Simulation summary

Calculations on P63/mmc C(0001) on I4/mmm SnF4(001) with r2SCAN+rVV10 yield a shortest film–substrate distance of 2.94 Å and an interface dipole of -2.97 eV. With r2SCAN+rVV10, we obtain for a tetragonal TaO2(100)/hexagonal WS2(0001) junction a shortest film–substrate distance of 3.02 Å and an interface dipole of 0.379 eV. Calculations on a tetragonal NbP(101)/cubic GaSb(110) junction with r2SCAN+rVV10 yield a shortest film–substrate distance of 2.39 Å and an interface dipole of 0.374 eV. Calculations on a cubic NdCd(100)/rhombohedral InF3(11-20) junction with r2SCAN+rVV10 yield a shortest film–substrate distance of 2.24 Å and an interface dipole of -2.94 eV. With r2SCAN+rVV10, we obtain for a hexagonal Co(10-11)/orthorhombic ZnCl2(100) junction a shortest film–substrate distance of 2.44 Å and an interface dipole of -0.583 eV. Calculations on a cubic V(110)/hexagonal PbI2(0001) [4H polytype] junction with r2SCAN+rVV10 yield a shortest film–substrate distance of 2.62 Å and an interface dipole of 0.194 eV. Calculations on Pm-3m ScPt(110) on Pnma SrSnO3(001) with r2SCAN+rVV10 yield a shortest film–substrate distance of 1.91 Å and an interface dipole of -0.374 eV. Calculations on a cubic TbHg(110)/cubic ZnS(110) junction with r2SCAN+rVV10 yield a shortest film–substrate distance of 2.77 Å and an interface dipole of -0.709 eV.